DFT-r2SCAN gives an O atom (bonded to 2 In and 1 Zn; to 3 In and 1 Zn without the defect; 2.57 Å from the defect) at an O vacancy holding one H (charge -1; as H on metal; the missing O was bonded to 1 In, 1 Ga and 2 Zn; nearest metals Ga at 1.7 Å, Zn at 2.1 Å, In at 2.5 Å, Zn at 2.9 Å and Zn at 3.5 Å) in amorphous In-Ga-Zn oxide (In:Ga:Zn = 4:2:3) (remark: such values missed their lab check; a learned potential made the glass; it may ionize in a larger cell; metals trap two of the electrons, and in HSE06 such forms are almost never as stable as charge +1) an oxygen-17 quadrupolar coupling C_Q of 4.42 MHz and an asymmetry ηQ of the quadrupole coupling tensor of 0.21.

r2SCAN+rVV10 gives a single Au adatom on bare monoclinic HfO2(-111) (unreacted with the surface) (remark: this method missed its lab check) a −E_ads, relative to the free atom (positive for stable adsorption) of 1.49 eV.